* orthorhombic V5Co (010) in #65, 12.2 Å film: HISS theoretical VBM–CBM gap 0.00 eV
* orthorhombic NbPt2 in #71: GGA-PBEsol average DOS within approximately ±0.4 eV of the Fermi level 0.547 states/eV per atom
* PtS in P42/mmc, Sn substituting for Pt, 1 in 16: GGA-PBEsol substitutional energy 0.50 eV
* tetragonal Ag7Cu (110) in #123, 4.0 Å film: r²SCAN surface energy 1.07 J/m²
* monoclinic AgMnBr3 (010) in #12, 12.2 Å film: r²SCAN (remark: doubtful: the result may have an error that comes from the set-up or the analysis) largest single-site spin moment (m_max) 4.607 μ_B
* monoclinic In3Al3P5Sb in #8, neutral V_Al defect (next to 4 P), 36-atom cell: HSE (remark: doubtful: a missing or small moment may come from starting with too little spin, or none) theoretical maximum gap around the Fermi energy 1.403 eV, theoretical energy of the lowest unoccupied state relative to the highest occupied state 0.000 eV
* MoSi2-type Au2Al (100), 8.3 Å film: vdW-DF-cx theoretical VBM–CBM gap 0.00 eV [measured: bulk Au2Al (phase not stated): band gap 0 eV (metallic, no gap)]
* cubic LaYAl2 in #225, Pb_Al defect, 1 in 16: r2SCAN+rVV10 (remark: doubtful) substitutional energy -0.21 eV
* monoclinic ordered GaSe0.5S0.5 in #10, isolated sheet, 1 layer: DFT-LDA theoretical direct band gap 2.071 eV
* orthorhombic Ca6PdAu5 (010) in #65, 22.6 Å film: HSE theoretical VBM–CBM gap 0.00 eV
* orthorhombic Au4CuGa (010) in #65, 16.3 Å film: r2SCAN+D3(BJ)-ATM WF 4.85 eV
* monoclinic Ni2AlSi2Ge in #4: MS1 average DOS within approximately ±0.4 eV of the Fermi level 0.210 states/eV per atom